Computed values

1. Y6Cd2AlGaS14 (P3): DFT (PBEsol) ΔH_mix relative to Y₃CdAlS₇ (P63) and Y₃CdGaS₇ (P63) -0.011 meV/atom